First-principles data

According to DD-PBE0 on r²SCAN geometries, Ni_i in amorphous InGaZnO4 (mean over cells' lowest sites) (remark: not checked against measurements; a learned potential made the glass) has an E(2+/3+) - E_VBM of 1.03 eV.

At the DFT-r2SCAN level, germanium replacing yttrium adjacent to nitrogen replacing oxygen in bixbyite yttrium sesquioxide (charge -2, on the Y site with 6 O at 2.28 Å) shows an O Bader charge (one atom, 3.2 Å from the defect center) of -1.43 e, an O Bader charge (one atom, 3.4 Å from the defect center) of -1.47 e, an O Bader charge (one atom, 3.6 Å from the defect center) of -1.47 e, an Y Bader charge (one atom, 3.6 Å from the defect center) of 2.20 e, an average Bader charge of 2 O atoms 3.7 Å from the defect center of -1.48 e and an O Bader charge (one atom, 3.8 Å from the defect center) of -1.47 e.

According to HSE06-D3(BJ)//r²SCAN+rVV10 with a ωB97M-V cluster correction, the etch step (*O)4Si + HCl(g) → (*O)3SiCl + *OH (HCl breaking the Si-O back bond) on bare α-quartz SiO2(0001), closed by siloxane bridges (1.44 nm² cell) (remark: not checked against measurements) has an E_ads of the reactant (negative if bound) of -0.23 eV and an energy of reaction (infinitely separated reactants to product) of -0.50 eV.

According to PBEsol on HSE06 geometries, beryllium replacing gallium in gallium mononitride (charge 0, spin 1/2, about C3v symmetry, nucleus: Be with 3 N at 1.71 Å, part of the defect, 2.65 Å from the atom with the most spin) has an isotropic hyperfine coupling constant for ⁹Be of -0.16 MHz, a ⁹Be anisotropic hyperfine parameter b (A∥ = a + 2b) of -0.33 MHz, a CQ(⁹Be) of 1.94 MHz and a ∫(ρ↑ − ρ↓) dV over the atom's Voronoi cell of 0.004 electrons.

According to r²SCAN molecular dynamics, the recoil ejection of O from the surface of bare anatase TiO2(001) (kick along the outward normal to the O atom, which has 2 O-Ti bonds to the surface and lies 0.01 Å below the highest atom, 1.28 nm² cell at 0 K, one trajectory after a recoil of 10.17 eV) has a ΔE_pot(t = 59.25 fs) of 7.66 eV and a ΔE_pot(t = 73.99 fs) of 7.70 eV.

At the DFT-PBEsol level, Ar diffusion along the Σ5 (310)[001] symmetric tilt grain boundary in fcc Rh (remark: the same calculation in r2SCAN missed its lab check) shows a segregation energy referenced to the solute's lowest-energy site in bulk Rh (negative values favor segregation) of -2.00 eV.

According to harmonic transition-state theory on optB88-vdW//rev-vdW-DF2, the reaction Ru(PhEt)* → Ru* + PhEt* on Ru(10-11) (PhEt: ethylbenzene) (remark: the same calculation in rev-vdW-DF2 missed its lab check on barriers; DFT didn't follow the whole path) has a log10(kf/s⁻¹) at 200 °C of 2.6, a log10(kf/s⁻¹) at 300 °C of 4.4, a log10(kf/s⁻¹) at 400 °C of 5.6 and a log10 kb (s⁻¹ per site, unit coverages) at 300 °C of 2.1.

At the PBEsol on HSE06 geometries level, sulfur replacing phosphorus adjacent to an indium vacancy in indium monophosphide (charge 0, spin 1, about Cs symmetry, nucleus: P with 3 In at 2.55 to 2.56 Å, with the most spin, mean of 2 alike) (remark: the ground state is unsure; the isotropic part lacks core polarization; in a test radical the isotropic part was over 25% off the all-electron value) shows an A_iso(³¹P) of 106 MHz and a ³¹P dipolar HFC A_dip (A∥ = A_iso + 2A_dip) of 92.6 MHz.

According to DFT-HSE06, tin replacing hafnium adjacent to interstitial copper in monoclinic hafnium(IV) oxide (P2_1/c) (charge +2, spin 1/2, about C1 symmetry, nucleus: O with 1 Cu at 1.91 Å and 3 Hf at 2.15 to 2.21 Å, 1.91 Å from the atom with the most spin) has a principal component of A(¹⁷O) with the smallest absolute value of -23.1 MHz, a ¹⁷O HFC principal value Aii (second largest in magnitude) of -23.3 MHz, a largest-magnitude principal value of the ¹⁷O hyperfine tensor of -72.2 MHz and a core correction A1c to the ¹⁷O Fermi-contact hyperfine coupling of 12.9 MHz.

According to optB88-vdW//rev-vdW-DF2, the reaction AlH3(N(CH3)3)* → AlH3* + N(CH3)3* on Al/Sc-terminated Al3Sc(111) precovered with 2.5 acac per nm² (2.03 nm² cell, acac: acetylacetonate) (remark: the same calculation in rev-vdW-DF2 missed its lab check on clean surfaces' barriers; the barrier may be too high, as the path starts above the reactants' lowest state; the clean surface's cell may differ in width) has a change in apparent activation energy relative to the clean surface, both measured from the gas phase of 1.26 eV.

According to DFT-r2SCAN, boron replacing silicon adjacent to carbon replacing silicon in β-trisilicon tetranitride (net spin 1 μB at charge -2 and 0 μB at charge -3) (remark: the pair isn't bound at some charges; such energies were too low in their lab check) has a vertical absorption energy for exciting an electron from the defect at charge -3 to the conduction band of 3.31 eV and a vertical photoluminescence energy for hole capture at charge -3 of 1.68 eV.

According to harmonic transition-state theory on rev-vdW-DF2, the reaction AlCl3* → AlCl2* + Cl* on Al/Co-terminated CoAl(110) precovered with 3.3 CH2CHCH2 per nm² (0.91 nm² cell) (remark: this method missed its lab check on clean surfaces' barriers; the barrier may be too high, as the path starts above the reactants' lowest state; the saddle has no imaginary mode on a rigid slab; the layer rearranges into a higher form than its reference, and a lower one may exist; may be too fast, as any rise to the separated fragments isn't counted) has a log10(kf/s⁻¹) at 200 °C of 5.5, a log10(kf/s⁻¹) at 300 °C of 6.7, a log10(kf/s⁻¹) at 400 °C of 7.6 and a log₁₀ of the reaction probability per gas-surface collision at 300 °C, without blocking by the layer of 0.0.

At the ωB97X-D3(BJ) level, the addition channel of the gas-phase MoO2Br2 + HBr reaction leading to MoO(OH)Br3 shows a q(Mo) (Hirshfeld, reactant 1) of 0.83 e, a second reactant's reacting H–Br bond length of 1.42 Å and a Mayer bond index for the H-Br bond that reacts in the second reactant of 0.99.

At the HSE06 (relaxed in HSE06) level, F on O's site in amorphous In-Ga-Zn oxide (In:Ga:Zn = 2:1:3) (mean over sites) (remark: a learned potential made the glass; not checked against measurements; a lower hop is often missed; one hop doesn't show how mobile it is) shows a lowest barrier to a single site-to-site hop of F, q = +1 of 1.75 eV.

At the BEEF-vdW on rev-vdW-DF2 geometries level, an ordered monolayer of the alcohol C8H18O (R-OH → RO* + ½ H2, R = octyl) on bare Au(111) (remark: this kind of calculation missed its lab check; without the herringbone reconstruction) shows a grafting density giving the lowest per-molecule energy (of 3.92, 4.58 and 5.49) of 4.58 molecules/nm².

At the DFT-r2SCAN level, C-doped AlP (F-43m, 3.8×10²⁰ cm⁻³, 1.56% of P sites substituted) (periodic array of neutral dopants, at the undoped r2SCAN lattice, no spin-orbit coupling) (remark: not checked against measurements) shows a calculated Eg (undoped host) of 1.933 eV.